{"compound": "Pca2_1 HfO2(111) ferroelectric capacitor with Ag(111) electrodes under short-circuit boundary conditions", "system": "thickness 6 cation planes, fcc-Ag strained in plane to the ferroelectric, atomically sharp interfaces, monodomain, polarization with respect to the cubic fluorite phase", "method": "PBEsol with a finer k-mesh on r2SCAN+rVV10 geometries", "remark": "the same calculation in r2SCAN+rVV10 missed its lab check; the electrode is strained by up to 7.0%; an electrode reconstructed; includes any change in the interface's bonding", "n-type SBH difference between polarization states (away from minus toward the electrode) [eV]": 0.58}